Computed values

Compound & Symmetry & Method & Photon energy at which the direct absorption coefficient reaches 1 μm⁻¹ [eV] & Calculated E$_{onset}$ − E$_{g}$ [eV] & Photon energy at which the direct absorption coefficient reaches 10 μm⁻¹ [eV] & Absorption coefficient at 589 nm from direct transitions [per μm] & Ideal PCE at 0.5 μm absorber thickness (direct transitions only) [%] \\
\hline
Na$_{3}$Li$_{2}$AlSi$_{2}$O$_{8}$ & Cmce & r2SCAN shifted to the HSE06 gap & 6.57 & 0.60 & 7.59 & 0.00 & 0.0 \\